First-principles data

With r2SCAN meta-GGA, we obtain for IrSb2 (P2_1/c) a density of 10.78 g/cm³, an energy above competing phases of -76 meV/atom and a cohesive energy of 4.51 eV/atom. As measured, it has a density of 10.98 g/cm³ (300 K).
With r2SCAN+rVV10, we obtain for Rb2SiTeO6 (P-31c) a net moment of 0.00 μB/atom.